Calculated properties

Cu2GeTe3(001) surface (Pnma) / DFT-r2SCAN / work function φ 4.97 eV
Dy2S3(0001) surface (R-3c) / DFT-r2SCAN (remark: 4f levels left out) / ionisation energy 7.63 eV